First-principles data

| Compound | Space group | Method | Remark | Result |
|---|---|---|---|---|
| La₂PdCuZn₄ | Amm2, No. 38 | r2SCAN+SOC | - | formation energy -0.47 eV/atom |
| NaAgHgSiTe4 | I-4 | r2SCAN meta-GGA | doubtful: two programs disagree under PBEsol | hole mass (harmonic mean over directions) 0.440 m_e |